With PBEsol, we obtain for Ti2SrPbO6 (space group Fm-3m) a G_VRH of 107.2 GPa, an E_VRH of 270.2 GPa, a c11 of 330.8 GPa, a c12 of 115.9 GPa and a c44 of 107.1 GPa.

Calculations on Ni3Cu3Sn2 (space group Pm) (+1.5% biaxial strain in the (001) plane) with LDA yield a mean atomic volume of 13 A^3/atom.

Calculations on GaAlAsSb (space group Pmm2) with PBEsol yield a lowest ω_opt(Γ) (< 0 if imaginary) of 62.62 cm⁻¹.

Calculations on Al3B5N8 (space group P3m1) (external pressure of 1 GPa) with PBE+D3(BJ) yield a mean atomic volume of 10 A^3/atom.